Computed values

Q: What does RPBE adsorption energies and vibrations in a desorption rate by detailed balance give for Pd(111) at −0.3% strain, 180 °C?
A: The T_des is 498 K.

Q: What does RPBE adsorption energies and vibrations in a desorption rate by detailed balance give for Pt3Ag/Co/Rh(111), 200 °C?
A: The T_des is 219 K.

Task: estimate the RPBE adsorption energies and vibrations in a desorption rate by detailed balance result for Pt/Co/Ir(111) at −2% strain, 200 °C.
Answer: T_des 157 K

Q: What does RPBE adsorption energies and vibrations in a desorption rate by detailed balance give for Rh3Ag on Rh(111) at 100 °C?
A: The T_des is 475 K.